Task: estimate the r²SCAN result for As substituting for In in D019 Ti3In in P63/mmc (16.7% As).
Answer: density of states N(E) averaged over approximately EF ± 0.4 eV 1.041 states/eV per atom

Q: What does WC give for ZrNbFe2P2 in Pmn21?
A: The density of states N(E) averaged over approximately EF ± 0.4 eV is 0.664 states/eV per atom.

Q: What does PBEsol give for W2Co3Cu3 in R32?
A: The density of states N(E) averaged over approximately EF ± 0.4 eV is 0.639 states/eV per atom.

Task: estimate the r²SCAN result for Hf5Ti3Mo6 in Pm.
Answer: density of states N(E) averaged over approximately EF ± 0.4 eV 1.195 states/eV per atom and energy relative to the composition-weighted average of Ti4Mo3 and Hf4Mo3 in their R-3m forms 10.03 meV/atom